Simulation summary

Rh3Ni(111) (#221), film thickness 6.4 Å by hybrid DFT (HSE06) (remark: doubtful: it includes the strain energy of another functional's geometry) -> surface energy per unit area 1.69 J m-2
Nb3GaN (#63) by DFT-PBEsol -> formation energy from the elements -0.81 eV/atom
Ni2ZnAl2 (#164) by DFT-PBEsol -> elastic constant C33 288.0 GPa, elastic constant C44 75.27 GPa, Poisson's ratio (Voigt–Reuss–Hill average) 0.282, longitudinal sound velocity v_l (polycrystalline) 6.331 km/s, aggregate shear-wave velocity V_S 3.486 km/s, θ_D from the mean sound velocity 486.4 K
Cd2ZnWO6(010) (#14), film thickness 8.2 Å by hybrid DFT (HSE06) -> mean nearest-neighbor separation 1.941 Å, extent of the slab's atomic coordinates along the surface normal 7.718 Å, smallest interatomic separation 1.794 Å
Pd3AgCu2 (P-3m1), (10-10) surface, 4.7 Å film by r2SCAN+SOC -> work function 4.84 eV
Pt2SnGeSe2 (#4) by rMS-RPBEl (remark: doubtful: it includes the strain energy of another functional's geometry) -> formation energy from the elements -0.51 eV/atom
Fe3Pt4PdNi4 (#6) by DFT (r2SCAN) -> near-Fermi-level density of states (DOS, window half-width ≈ 0.4 eV) 0.638 states/eV per atom, spin polarization near the Fermi level -55.39 %, max. atomic spin moment m_s 3.458 μ_B
Co2Pd3 (#166) by SevenNet-l3i5 (machine-learned potential) (remark: without LO-TO splitting) -> highest-frequency Γ mode without LO–TO splitting 287 cm⁻¹
MgLaRhSi2 (I-4m2), (100) surface, 4.1 Å film by DFT (r2SCAN) -> surface energy per unit area 1.25 J m-2
Co5CuAl6 (#65) by DFT-PBEsol -> near-Fermi-level density of states (DOS, window half-width ≈ 0.4 eV) 0.545 states/eV per atom, spin polarization near the Fermi level 6.19 %, G_H 78.60 GPa, modulus of elasticity (Hill average) 205.6 GPa, max. atomic spin moment m_s 0.221 μ_B, Poisson's ratio (Voigt–Reuss–Hill average) 0.308
TaIr5Al4 (P4/mmm) by MS-B86bl -> near-Fermi-level density of states (DOS, window half-width ≈ 0.4 eV) 0.205 states/eV per atom
Ti2MoC2Si (#156) by DFT (LDA) -> near-Fermi-level density of states (DOS, window half-width ≈ 0.4 eV) 0.414 states/eV per atom
Cu2CdSiS2Se2 (Fmm2) by DFT-PBEsol (remark: without LO-TO splitting) -> highest-frequency Γ mode without LO–TO splitting 457 cm⁻¹
Y5N (R-3m), (11-20) surface, 3.5 Å film by HSEsol -> calculated band-gap energy 0.00 eV
SrNbO3(11-20) (#167), film thickness 5.7 Å by DFT (r2SCAN) -> calculated band-gap energy 0.00 eV
ordered Ta0.125Nb0.875N (#187) by DFT-PBEsol -> mean atomic volume 10.4 Å^3/atom
Ti4FeRh(101) (#123), film thickness 8.6 Å by DFT (r2SCAN) -> near-Fermi-level density of states (DOS, window half-width ≈ 0.2 eV) 0.787 states/eV per atom
Mg6AuZn(100) (#139), film thickness 9.1 Å by vdW-DF-C09 (remark: doubtful) -> work function 3.35 eV
MgTiCu4In2 (#123) by DFT-PBEsol -> near-Fermi-level density of states (DOS, window half-width ≈ 0.4 eV) 0.354 states/eV per atom
Ti2AlN (#194), Rh_Al center, 25% Rh-doped by DFT (r2SCAN) -> near-Fermi-level density of states (DOS, window half-width ≈ 0.4 eV) 0.494 states/eV per atom
BaSrNiH4 (#63) by hybrid DFT (HSE06) -> Ba–neighbour distance averaged over the 8 closest atoms 2.689 Å
ordered Ga0.2Al0.8N(110) (#87), film thickness 13.7 Å by r2SCAN+D4 -> surface energy per unit area 2.63 J m-2
Ti2VIr3(110) (#123), film thickness 8.0 Å by BEEF-vdW (remark: doubtful: it includes the strain energy of another functional's geometry) -> surface energy per unit area 2.45 J m-2
Mg3Au2Zn (P4/mmm), neutral Mg vacancy (next to 4 Au, 6 Mg and 4 Zn), 24-atom cell by DFT-PBEsol -> near-Fermi-level density of states (DOS, window half-width ≈ 0.4 eV) 0.281 states/eV per atom
CoPdAu2In (#156), Hg_In center, 1 in every 6 substituted by hybrid DFT (HSE06) -> substitution energy E_sub 0.77 eV
CaAl2Se4 (#66), neutral Al_Se center (site 2 of 2), periodic cell with 28 atoms by DSH -> calculated gap between the highest occupied and lowest unoccupied levels 1.704 eV, net magnetic moment of the simulation cell (spin only) 1 μ_B, max. atomic spin moment m_s 0.212 μ_B
LaPt4Ga6 (#187), Cu_Pt center (8-fold site), 1 in every 12 substituted by DFT-PBEsol -> near-Fermi-level density of states (DOS, window half-width ≈ 0.4 eV) 0.359 states/eV per atom
CaHgSn (P63mc) by r2SCAN-L -> near-Fermi-level density of states (DOS, window half-width ≈ 0.2 eV) 0.136 states/eV per atom
Sc2Pt7RhIn6 (Pm) by hybrid DFT (HSE06) (remark: doubtful: the cells may differ in a second way, such as a distortion that only some of them made, so their differences needn't come from the stated change) -> near-Fermi-level density of states (DOS, window half-width ≈ 0.4 eV) 0.303 states/eV per atom
La3Pt7Ag2 (#12), neutral V_Ag center, periodic cell with 36 atoms by DFT (r2SCAN) -> mean outward NN displacement Δr around the defect -0.116 Å, maximum host-atom displacement 0.720 Å
Sn2Si5 (#1), Al_Si center (site 10 of 10), 1 in every 20 substituted by r2SCAN+SOC (remark: doubtful: it includes the strain energy of another functional's geometry) -> substitution energy E_sub 0.21 eV
ScZrPSe (#160), neutral Se_i center, relative to the pure elements, supercell of 52 atoms by SCAN+rVV10 (remark: doubtful: it includes the strain energy of another functional's geometry) -> formation energy 2.71 eV